| formula | symmetry | functional | result |
|---|---|---|---|
| triclinic Ga3Al5N4P4 | No. 1 | HSE06 | nearest-neighbor distance averaged over Al atoms 1.928 Å |
| monoclinic GaAlCa2As2O2 | No. 8 | HSE06 | nearest-neighbor distance averaged over Al atoms 1.748 Å; nearest-neighbor distance averaged over Ga atoms 1.869 Å |